Computed values

Formula	Symmetry	Functional	Result
Ti5TaSb2	P-4m2, tetragonal	DFT-r2SCAN	nearest neighbours (Ti–Ti) 2.58 Å; nearest neighbours (Ti–Ta) 2.62 Å; nearest neighbours (Ti–Sb) 2.90 Å
K2Zn2Be3F12	P213, cubic	DFT-r2SCAN	nearest neighbours (Be–F) 1.53 Å; nearest neighbours (Zn–F) 1.99 Å; nearest neighbours (K–F) 2.80 Å